[r2SCAN] Hf2O2SeS [P21], (111) surface: γ_surf = 0.78 J/m^2